Formula & Symmetry & System & Functional & Remark & ΔE_sub [eV] \\
\hline
Cu2CdSiS2Se2 & C2, no. 5 & Tl substituting for Cd, 1 in 4 & HSE06 hybrid DFT & doubtful: it includes the strain energy of another functional's geometry & 1.5 \\
Ba5Sn2Bi & Fmmm, no. 69 & Pb substituting for Bi, 1 in 4 & DFT (PBEsol) & - & 1.0 \\
Sc2GeSe4 & R3m, no. 160 & As substituting for Se (site 1 of 4), 1 in 16 & rVV10 & - & 1.2 \\
SnGe11 & P-4m2, no. 115 & Al substituting for Ge (site 1 of 6), 1 in 44 & r2SCAN meta-GGA & - & 0.1 \\
fluorite-type PtIn2 & - & Cr substituting for Pt, 1 in 8 & TM & doubtful: it includes the strain energy of another functional's geometry & 2.9 \\
Ti3Ir2Ge3 & P-62m, no. 189 & Ga substituting for Ge, 1 in 9 & BLYP & doubtful: it includes the strain energy of another functional's geometry & -0.1 \\
SrV2O5 & Pmmn & Fe substituting for V, 1 in 8 & r²SCAN+rVV10 & - & 3.5 \\
scheelite-type zirconium orthogermanate & - & Zn substituting for Zr, 1 in 8 & MS1 & doubtful: it includes the strain energy of another functional's geometry & 11.5 \\
rutile germanium oxide & P4_2/mnm, no. 136 & Pd substituting for Ge, 1 in 16 & r²SCAN+D3(BJ) & doubtful: it includes the strain energy of another functional's geometry & 4.4 \\
Ge5Si7 & Pm & As substituting for Ge (site 1 of 5), 1 in 10 & DFT (PBEsol) & - & 0.5 \\
strontium orthogermanate & P2_1/c, no. 14 & Ga substituting for Ge, 1 in 4 & HSE06 hybrid DFT & - & 2.2 \\
Ca6SnO8 & Fm-3m, no. 225 & Bi substituting for Sn, 1 in 4 & DFT (PBEsol) & - & 2.7 \\
TiRh2Ni & P4/mmm & Cu substituting for Ni, 1 in 8 & BEEF-vdW & - & 0.3 \\
Ca3Ir2Ga & R-3c, no. 167 & Ge substituting for Ga, 1 in 4 & rev-vdW-DF2 & doubtful: it includes the strain energy of another functional's geometry & -0.2 \\
Ag2GeS3 & Cmc2_1, no. 36 & Sn substituting for Ge, 1 in 6 & WC & doubtful: it includes the strain energy of another functional's geometry & 0.0 \\
HfTi2B4 & Immm, no. 71 & vanadium substituting for Ti, 1 in 10 & HSE06 hybrid DFT & - & 0.1 \\
C54 TiSi2 & Fddd & Ce substituting for Ti, 1 in 12 & HSE06 hybrid DFT & doubtful: it includes the strain energy of another functional's geometry & 2.9 \\
Ta3NbMoS10 & Cm, no. 8 & Cl substituting for S (site 7 of 10), 1 in 30 & r²SCAN+D3(BJ) & - & -0.6 \\
NbRh4Al5 & P4/mmm & Ta substituting for Nb, 1 in 4 & DFT (PBEsol) & - & 0.2 \\
L12 TaIr3 & Pm-3m, no. 221 & Zr substituting for Ta, 1 in 8 & DFT (PBEsol) & - & -0.4 \\
Ag3NO3Se & R3c & P substituting for Se, 1 in 4 & MACE-MPA-0 (machine-learned potential) & - & -5.2 \\
bowieite (rhodium sesquisulfide) & - & O substituting for S (site 1 of 2), 1 in 24 & HSE06 hybrid DFT & doubtful: it includes the strain energy of another functional's geometry & 0.4 \\
Ni6InSn & P-6m2, no. 187 & Au substituting for Ni (site 2 of 2), 1 in 18 & HSE06 hybrid DFT & doubtful: it includes the strain energy of another functional's geometry & 0.2 \\
Sr2AlNbO6 & Fm-3m & Sn substituting for Nb, 1 in 4 & TM & doubtful: it includes the strain energy of another functional's geometry & 5.7 \\
HgZn3Te4 & Pmn21 & Ag substituting for Hg, 1 in 4 & HSE06 hybrid DFT & doubtful & 0.9 \\
wurtzite AlN & P63mc & Cl substituting for N, 1 in 36 & SG4 & - & 7.4 \\
K2Cd2STe2 & C2/m, no. 12 & Se substituting for S, 1 in 4 & DFT (PBEsol) & - & 0.2 \\
Cu3Zn & Pm-3m, no. 221 & Li substituting for Cu, 1 in 24 & DFT (PBEsol) & - & -0.1 \\
ScAgGa & P31m, no. 157 & Cu substituting for Ag (next to 3 Ga and 6 Sc), 1 in 9 & DFT (PBEsol) & - & -0.1 \\
Na2AgPbCl6 & R3, no. 146 & Mg substituting for Na (site 1 of 2), 1 in 8 & MS-PBEl & doubtful: it includes the strain energy of another functional's geometry & -1.7 \\
Na2AgSbBr6 & R3 & Te substituting for Br (site 1 of 2), 1 in 24 & HSE06 hybrid DFT & doubtful: it includes the strain energy of another functional's geometry & 2.1 \\
Cs4O5At & I4, no. 79 & F substituting for O (site 2 of 2), 1 in 15 & r²SCAN+D3(BJ)-ATM & - & -3.5 \\